compound & symmetry & system & method & remark & result \\
\hline
CdZnTe$_2$ & R3m, #160 & neutral zinc on the tellurium site (next to 1 Cd and 3 Zn), -3% equibiaxial strain in (0001) ∥ cubic {111}, supercell size: 28 atoms, pure elemental reservoirs & PBEsol & - & formation energy E$_f$ 3.15 eV \\
WMoSeTe3 & Pmn21 & - & HSE06 & doubtful: it includes the strain energy of another functional's geometry & formation enthalpy -0.33 eV/atom \\